a-SiO₂ (4.1 OH/nm²), reaction O-H* + SiMe3Cl → O-SiMe3* + HCl (SiMe3Cl = chlorotrimethylsilane), 1.45 nm² cell, gas at 10 Pa; transition-state theory on optB88-vdW//r2SCAN+rVV10 (remark: r2SCAN+rVV10 missed its lab check on sticking probabilities; one patch of a glass that a learned potential made; the slab has a lower form); Arrhenius activation energy of the reaction from the adsorbed state at 250 °C 1.50 eV; log k (base 10, k in s⁻¹) for the surface reaction from the adsorbed state at 250 °C -3.2; log10(k_rev/s⁻¹) at 250 °C -1.0; base-10 logarithm of the reactive sticking coefficient, 250 °C -10.2